Simulation summary

* interstitial H near the interface of HfO2/SiO2 on Si(110), 2.7 Å into the amorphous SiO2 from interface 4, the lower (110) face of Si against SiO2, bonded to 1 O at charge +1, bonded to 1 H at charge -1: HSE (remark: one site in one model; a metastable level; the defect moves or rebonds away from this site; this method missed its lab check) vertical level above valence band of Si (charge 0 to -1) 1.17 eV, relaxation energy after the vertical transition (charge 0 to -1) 0.34 eV, vertical level above valence band of Si (charge -1 to 0) 0.45 eV, relaxation energy after the vertical transition (charge -1 to 0) 0.38 eV, mass-weighted displacement ΔQ between the charge states (0/-1) 3.2 amu^½ Å
* F-terminated Si(100)-(2×1) (one F per dimer atom), etch step (*Si)SnF3 + F2(g) → *SiF + SnF4(g) (F2 breaking the last Sn-Si back bond; once the site has reacted with 2 F2; Sn in place of the reacting Si atom), supercell cross-section 1.18 nm²: r2SCAN+rVV10 (remark: its k-points omit Γ, so the gap may be too wide) highest occupied level of the slab (before the step, relative to vacuum) -7.17 eV, lowest unoccupied level of the slab (before the step, relative to vacuum) -5.54 eV
* a-In–Ga–Zn–O with cation ratio In:Ga:Zn = 10:1:1, O atom (bonded to 3 In; 2.89 Å from the defect) at an O vacancy holding two H (charge 0; as two H on metals; the missing O was bonded to 2 In, 1 Ga and 1 Zn; nearest metals Ga at 2.2 Å, Zn at 2.2 Å, In at 2.2 Å, In at 2.3 Å and In at 3.6 Å): HSE06 on r2SCAN geometries (remark: such values missed their lab check; a learned potential made the glass) quadrupole coupling C_Q of ¹⁷O 3.55 MHz
* bare (0001)-oriented cobalt surface, C atom (in C7H10Pt; bonded to 3 C and Pt) of reacted Pt(MeCp)Me3 (split into C7H10Pt (on Co) and 2 × CH3 (on Co)), surface concentration Γ = 1.19 nm⁻²: PBEsol ΔSCF on r2SCAN+rVV10 geometries (remark: not checked against measurements; other products may be lower) core-level C 1s binding-energy shift (relative to C bonded to 3 C and Pt in gaseous Pt(MeCp)Me3, after adding the adsorbate-free surface's work function) -1.18 eV
* P42/nmc tetragonal ZrO2 containing 18.8% tin on the metal sites, stress-free, Zr26Sn6O64 SQS supercell, one configuration: r²SCAN (remark: the same calculation in r2SCAN+rVV10 missed its lab check; the tetragonal cell is distorted, and is tetragonal only on average) mean static permittivity (at fixed strain) 56.8, lowest principal static permittivity (at fixed strain) 18.3, middle principal static permittivity (at fixed strain) 70.4, highest principal static permittivity (at fixed strain) 81.6
* isolated neutral B–Mg atom pair, zero of energy at infinitely separated atoms, lowest electronic state obtained: scalar-relativistic Hartree-Fock (remark: not checked against measurements) interaction energy (0.3 Å apart) 694.6 eV, interaction energy (0.35 Å apart) 499.3 eV, interaction energy (0.4 Å apart) 362.6 eV, interaction energy (0.45 Å apart) 266.2 eV, interaction energy (0.5 Å apart) 198.0 eV, interaction energy (0.6 Å apart) 114.6 eV
* polar o-HfO2 with 9.38% of the cations replaced by Be and 4.69% of the O sites left vacant as compensation, fully relaxed, one Hf29Be3O61 special quasirandom structure (SQS), single-domain, x_1 along the long axis and x_3 along P, with P referenced to fluorite: r²SCAN (remark: not checked against measurements; the polar phase is strongly distorted; a more distorted form of the stress-free polar phase is lower) elastic constant C44 68 GPa, elastic constant C55 59 GPa, elastic constant C66 84 GPa
* Al substituting for Ni at the Σ3 (112)[1-10] symmetric tilt grain boundary in CsCl-type NiAl, 2.49 at/nm² of solute: LAK + Landauer transport (remark: the same calculation in r2SCAN missed its lab check on pure metals' clean boundaries; may not be converged) specific resistance added to the clean boundary's 0.069 fΩ m², specific resistance 0.375 fΩ m², mean electron reflection probability 28.2 %, Landauer conductance per area 0.7512 ×10¹⁵ S/m²
* dissociative attachment process e + CHFBr → H + CFBr⁻ in the gas phase: PBE0-D3(BJ)//ωB97X-D3(BJ) (remark: not checked against measurements) thermochemical threshold energy at 0 K 1.98 eV
* gas-phase abstraction Ru(EtCp)(dmpd) + OH → Ru(CH3C(CH2)CHC(CH2)CH2)(EtCp) + H2O, dmpd: 2,4-dimethylpentadienyl: transition-state theory with Eckart tunneling on r2SCAN-D4//ωB97X-D3(BJ) (remark: not checked against measurements; part of the path wasn't followed, so the barrier may be higher; overstated, as the saddle lies below the reactants) log10 of the rate constant in cm³ molecule⁻¹ s⁻¹ (100 °C, high-pressure limit) -9.3, log10 of the rate constant in cm³ molecule⁻¹ s⁻¹ (200 °C, high-pressure limit) -9.7, log10 of the rate constant in cm³ molecule⁻¹ s⁻¹ (300 °C, high-pressure limit) -10.2, log10 of the rate constant in cm³ molecule⁻¹ s⁻¹ (400 °C, high-pressure limit) -10.6
* the gas-phase reaction GeMe3(NiPr2) → GeHMe3 + iPrN=CMe2: transition-state theory on CCSD(T)//PBE0-D3(BJ) (remark: not checked against measurements) log10 of the high-pressure rate constant in s⁻¹ (200 °C) -20.0, log10 of the high-pressure rate constant in s⁻¹ (300 °C) -14.2, log10 of the high-pressure rate constant in s⁻¹ (400 °C) -10.1
* aqueous cleavage of the Si-O bond of Si(OH)3-OSiH3 (a cluster model of SiO2) by water (helped by acetic acid), 3 additional explicit water molecules, 1 M etchant, associative mechanism: ωB97M-V/SMD//B3LYP-D4 (remark: this method missed its lab check) Gibbs energy of the fourth transition state relative to the separated reactants (Si-O breaks, 25 °C) 73.7 kJ/mol, Gibbs energy of the product complex relative to the separated reactants (25 °C) 26.4 kJ/mol
* bcc Mo Σ5 (310)[001] symmetrical tilt grain boundary containing Ti, 1.27 at/nm² of solute: r²SCAN (remark: this method missed its lab check; the solute's site lies off the boundary plane) segregation energy from its most stable site in bulk Mo (negative if bound) (most stable site) 0.11 eV
* a-In–Ga–Zn–O with cation ratio In:Ga:Zn = 1:3:2, O atom (bonded to 2 Ga and 1 Zn; 3.17 Å from the defect) at interstitial H (charge +1; as a hydroxyl; nearest metals Zn at 2.4 Å, Ga at 2.4 Å, In at 2.7 Å, Zn at 3.1 Å and In at 3.1 Å): HSE06 on r2SCAN geometries (remark: such values missed their lab check; a learned potential made the glass) quadrupole coupling C_Q of ¹⁷O 5.35 MHz
* low-density amorphous InGaZnO4 (mass density 5.24 g/cm³) containing an O_i defect, at a site where it rests at charge 0 as a peroxide ion, with O bonded to Ga at 1.87 Å, Zn at 2.11 Å, and O bonded to Ga at 1.91 Å, In at 2.54 Å, Fermi level at the conduction band minimum, against ½O2: DD-PBE0 (remark: a learned potential made the glass; not checked against measurements, and a related check on crystals missed; one site in one model) formation energy (charge 0) 1.23 eV, formation energy (charge -2) -2.24 eV
* RuAl (ruthenium aluminide) in Pm-3m, no. 221, free-standing (111) slab, 1.12 nm thick,, 13 atomic layers, Al-terminated on both sides, T = 300 K, transport along [10-1], projected onto atomic spheres: r²SCAN share of the ballistic conductance (layer 7 from the top, Al) 0.3 %
* hydrogenated a-Si containing 10 atomic percent hydrogen (represented by H12Si108), one NO molecule: PBE0-D3(BJ) on r2SCAN+rVV10 geometries (remark: not checked against measurements; a learned potential made the glass; the search can miss sites where the gas takes an electron or reacts; for the intact gas, which may also react with the glass; may be too low, as a cell with no path isn't counted; in some cells the gas reacts beyond the saddle) barrier to permeation (highest point of the easiest path through the glass, relative to the free gas, median from one cell) 1.28 eV, barrier to diffusion (highest point of the easiest path through the glass, relative to the lowest site, median from one cell) 1.30 eV
* Zr-doped BaTiO3 perovskite (7 Zr replacing Ti per 8 f.u.), single SQS cell, stress σ = 0, SG R-3, pseudocubic setting with a ≤ b ≤ c: LDA (remark: the same calculation in r2SCAN+rVV10 missed its lab check; functionals disagree on whether it's polar) soft-mode frequency along a 46 cm-1, soft-mode frequency along b 46 cm-1, soft-mode frequency along c 46 cm-1, soft-mode share of the ionic permittivity along a 0.37, soft-mode share of the ionic permittivity along b 0.37, soft-mode share of the ionic permittivity along c 0.37
* amorphous indium gallium oxide (1:2 In:Ga) with one O replaced by N, charge +1, as N bonded to an O, with O bonded to Ga at 1.85 Å, Ga at 2.22 Å, and N bonded to Ga at 1.95 Å, Ga at 1.98 Å, Ga at 2.08 Å: r²SCAN (remark: a learned potential made the glass) O-N bond length 1.522 Å, highest harmonic wavenumber of the defect's atoms, with the host held 814 cm-1, Bader charge of that O -0.90 e, Bader charge of that N -0.97 e
* CH3CH(CH)CH3/CoAl(110) with mixed Al/Co termination: r2SCAN+rVV10//rev-vdW-DF2 (remark: the same calculation in rev-vdW-DF2 missed its lab check; some starts fell apart, so it may be short-lived; the slab's lower magnetic state isn't used) formation energy (against CH4(g) and H2(g)) 2.37 eV
* AlSb (aluminum antimonide), Zn interstitial (Zn(i)): HSE (remark: a lower state may be missing; spin-orbit coupling matters here, and is left out; this method missed its lab check) transition level above valence band (+1/0) 0.62 eV, transition level below conduction band (+1/0) 1.14 eV
* the reaction Ta(N(CH3)2)4(NH3)* → Ta(N(CH3)2)4* + NH3* on N-terminated ε-TaN(10-11): optB88-vdW//rev-vdW-DF2 (remark: the same calculation in rev-vdW-DF2 missed its lab check) activation barrier from the adsorbed reactant 0.47 eV
* the gas-phase dissociative electron attachment e⁻ + TiF4(py) → TiF3(py)⁻ + F, py: pyridine: B2GP-PLYP-D3(BJ)//ωB97X-D3(BJ) (remark: not checked against measurements; a ground state's spin is unsure) thermochemical threshold energy at 0 K 4.42 eV
* B2 LiTl, cell and coordinates from the r²SCAN meta-GGA: r2SCAN + SOC + Boltzmann transport with a constant mean free path (remark: not checked against measurements) transverse orbital magnetoresistance Δρ/ρ (averaged over three axes, with field times mean free path at 100 T nm) 0.72 %, transverse orbital magnetoresistance Δρ/ρ (averaged over three axes, with field times mean free path at 1000 T nm) 24 %, longitudinal orbital magnetoresistance Δρ/ρ (averaged over three axes, with field times mean free path at 100 T nm) 0.20 %, longitudinal orbital magnetoresistance Δρ/ρ (averaged over three axes, with field times mean free path at 1000 T nm) 7.7 %
* wz-GaN with a cation-site Y concentration of 33.3%, (0001) film, equibiaxial strain -2%, one SQS realization, cell contents Ga32Y16N48: GGA-PBEsol (remark: not checked against measurements) longitudinal sound speed along c at open circuit 6.53 km/s
* SiBrCl3* on TiSi2(131) (C54 phase, Si/Ti termination, cell with a < b < c): r2SCAN+rVV10//rev-vdW-DF2 (remark: the same calculation in rev-vdW-DF2 missed its lab check on binding energies) harmonic free energy of adsorption at 10 Pa (200 °C) 0.32 eV, harmonic free energy of adsorption at 10 Pa (300 °C) 0.56 eV, harmonic free energy of adsorption at 10 Pa (400 °C) 0.80 eV
* the reaction Al(CH3)Cl* → AlCl* + CH3* on Al/Rh-terminated RhAl(110): harmonic transition-state theory on r2SCAN+rVV10//rev-vdW-DF2 (remark: the same calculation in rev-vdW-DF2 missed its lab check on barriers) log10 of the forward rate constant in s⁻¹ (200 °C) 8.0, log10 of the forward rate constant in s⁻¹ (300 °C) 8.7, log10 of the forward rate constant in s⁻¹ (400 °C) 9.1, log10 of the backward rate constant in s⁻¹ (300 °C, per site at unit coverages) 8.4
* HBr/InP(110), clean surface, adsorbed as the whole molecule, 0.68 per square nanometre: r2SCAN+rVV10 (remark: at best metastable, as a reacted form is lower in r2SCAN+rVV10) shortest bond from adsorbate Br to surface In 3.05 Å, largest change in Br-H bond length on adsorption 0.011 Å
* gas-phase dissociative ionization e⁻ + Hf(OMe)2 → Hf(OMe) + OCH3⁺ (rearranged) + 2 e⁻: ωB97M-V//ωB97X-D3(BJ) (remark: not checked against measurements) thermochemical threshold energy at 0 K 12.30 eV
* Ge (Fd-3m) with B on 1.85% of the Ge sites (8.1×10²⁰ cm⁻³), periodic array of neutral dopants, at the undoped r2SCAN lattice, no spin-orbit coupling, conduction band edge taken at L: r²SCAN (remark: the same calculation in HSE06 missed its lab check) rise of the absorption edge (undoped host with as many holes in rigid bands) 0.677 eV, optical effective mass (undoped host with as many holes in rigid bands) 0.293 m_e, unscreened plasma energy (undoped host with as many holes in rigid bands) 1.95 eV
* amorphous In-Ga-Zn oxide (In:Ga:Zn = 1:1:4), O atom (bonded to 1 In, 1 Ga and 2 Zn; 3.47 Å from the defect) at interstitial H (charge -1; as a hydroxyl; nearest metals Zn at 2.2 Å, Zn at 2.7 Å, In at 2.7 Å, Zn at 2.7 Å and Zn at 2.8 Å): LAK on r2SCAN geometries (remark: such values missed their lab check; a learned potential made the glass; it may ionize in a larger cell; metals trap two of the electrons, and in HSE06 such forms are almost never as stable as charge +1) quadrupole coupling C_Q of ¹⁷O 2.22 MHz
* a-HfO2-coated a-InGaZn4O7, model's 9 Ga atoms bonded to four O in the amorphous InGaZn4O7 in a stack: PBEsol on HSE06 geometries (remark: atoms' shifts narrowly missed their lab check; one small model of the interface) mean initial-state Ga 2p binding-energy shift (relative to the mean line inside the amorphous InGaZn4O7) -0.03 eV, lowest initial-state Ga 2p binding-energy shift (relative to the mean line inside the amorphous InGaZn4O7) -0.37 eV, highest initial-state Ga 2p binding-energy shift (relative to the mean line inside the amorphous InGaZn4O7) 0.26 eV